CdHg3Zn2Te6 (P1) by PBE+D3 (remark: doubtful: it includes the strain energy of another functional's geometry) → Cd2ZnTe3–Hg2ZnTe3 mixing energy (Cc endmembers as reference) 1.366 meV/atom